Calculated properties

[RPBE//rev-vdW-DF2] reaction Cu(acac)2(g) + 2 [Al(N(CH3)2)3]2(g) + 4 H2(g) → CuAl2(s) + 2 Al(N(CH3)2)2(acac)(g) + 8 HN(CH3)2(g), acac: acetylacetonate (remark: this method missed its lab check, putting depositions too far uphill): electronic reaction energy = -2.72 eV, reaction free energy with each gas at 1 bar (200 °C) = -5.50 eV, reaction free energy with each gas at 1 bar (300 °C) = -6.19 eV, reaction free energy with each gas at 1 bar (400 °C) = -6.85 eV
[RPBE//rev-vdW-DF2] the reaction Ru(EtCp)(dmpd)* → Ru(CH3C(CH)CHC(CH2)CH3)(EtCp)* + H* on Ru(0001) precovered with 10.1 H per nm², 1.59 nm² cell, dmpd: 2,4-dimethylpentadienyl (remark: the search may have missed a lower arrangement of the layer; any barrier to entering the layer is left out): energy of the transition state relative to the gas-phase reactant = 2.21 eV